Computed values

[PBE] intermetallic CaAg (space group Cmcm), (001) slab, 11.7 Å film: E_vac − EF = 3.1 eV
[r2SCAN] GeSb2SeTe3, neutral Ge vacancy in a sheet, 28-atom cell (remark: doubtful): E_vac − EF = 6.0 eV
[PBE] nickel silicide (NiSi) (space group Pmmn), (100) slab, 5.9 Å film: E_vac − EF = 4.9 eV; vs measured: NiSi (Pnma): work function 4.82 eV
[PBE+D3] gallium telluride (GaTe), neutral tellurium on the gallium site in a sheet, 36-atom cell (remark: doubtful): E_vac − EF = 4.5 eV
[PBEsol] rhombohedral Bi (space group R-3m), (11-20) slab, 11.3 Å film: E_vac − EF = 4.3 eV; vs measured: Bi (R-3m): work function 4.22 eV (relatively uncertain, photoemission)
[PBE] Hf2Pt2Se3STe4, sheet (remark: doubtful: the cells may differ in a second way, such as a distortion that only some of them made, so their differences needn't come from the stated change): E_vac − EF = 4.5 eV
[BLYP] Cu (space group Fm-3m), (001) surface, 3.6 Å film (remark: doubtful): E_vac − EF = 4.4 eV; vs measured: work function 4.59 eV (fcc, single crystal, (001) face)
[PBE] hafnium niobium carbide (Hf3NbC4) (space group R-3m), (11-20) slab, 6.5 Å film: E_vac − EF = 3.4 eV